{"compound": "amorphous InGaZnO4 of low density (4.75 g/cm³)", "system": "O atom (bonded to 2 In, 1 Ga and 1 Zn at 1.95 to 2.29 Å), defect-free, quenched sample 4", "method": "HSE06 on r2SCAN geometries", "remark": "such values missed their lab check; a learned potential made the glass", "nuclear quadrupole coupling constant C_Q of ¹⁷O [MHz]": 3.27}